Calculated properties

r2SCAN predicts that the Fe-Pt compound Fe5Pt3 in #65 has a bulk modulus B_0 of 201 GPa.
r2SCAN+rVV10 predicts that RbScO2 in R-3m has a bulk modulus B_0 of 110 GPa.
r2SCAN+rVV10 predicts that inverse perovskite Ca3PbO has a bulk modulus B_0 of 60 GPa.
r2SCAN predicts that uranium boride (UB) in #166 has a bulk modulus B_0 of 86 GPa.
r2SCAN gives lutetium copper sulfide (LuCuS2) in #14 a bulk modulus B_0 of 92 GPa.
r2SCAN+rVV10 predicts that mercury thallium sulfide (HgTl2S) in #166 (no spin) has a bulk modulus B_0 of 17 GPa.
r2SCAN predicts that KNaTa2O6 in Fm-3m has a bulk modulus B_0 of 211 GPa.
r2SCAN gives magnesium gallium boride (Mg2GaB2) in #166 a bulk modulus B_0 of 95 GPa.
r2SCAN gives NaLiGd2O4 in P2/c a bulk modulus B_0 of 101 GPa.
r2SCAN predicts that lanthanum platinum sulfide (LaPt3S4) in #223 has a bulk modulus B_0 of 126 GPa.
r2SCAN predicts that tantalum rhenium silicide (TaReSi) in #189 has a bulk modulus B_0 of 276 GPa.
r2SCAN predicts that zirconium nickel silicide (Zr2NiSi2) in #12 has a bulk modulus B_0 of 164 GPa.
r2SCAN gives the Sc-Au-Ga compound ScAuGa in #189 a bulk modulus B_0 of 116 GPa.
r2SCAN predicts that cerium nickel boride (CeNi4B) in #191 has a bulk modulus B_0 of 169 GPa.
r2SCAN gives Ti2V3Si in P63/mmc (no spin) a bulk modulus B_0 of 160 GPa.
PBE gives potassium tungsten molybdenum oxide (KWMoO6) in #216 a bulk modulus B_0 of 201 GPa.
r2SCAN predicts that the Y-Ag-Au compound Y2AgAu in #225 has a bulk modulus B_0 of 84 GPa.
r2SCAN predicts that the V-Pd compound VPd2 in #71 (no spin) has a bulk modulus B_0 of 214 GPa.
r2SCAN+rVV10 predicts that Ti2CF2 in P-3m1 has a bulk modulus B_0 of 87 GPa.
r2SCAN predicts that manganese tin boride (Mn6Sn2B) in #164 has a bulk modulus B_0 of 75 GPa.
r2SCAN+rVV10 predicts that Hg3O2(SO4) in Cm has a bulk modulus B_0 of 67 GPa.
r2SCAN predicts that lithium tungsten germanide (LiW6Ge) in #200 has a bulk modulus B_0 of 258 GPa.
PBE predicts that the La-Mg-Ag compound La6Mg7Ag5 in #189 has a bulk modulus B_0 of 44 GPa.
r2SCAN gives the Lu-Ni-Sn compound Lu2Ni2Sn in #127 a bulk modulus B_0 of 103 GPa.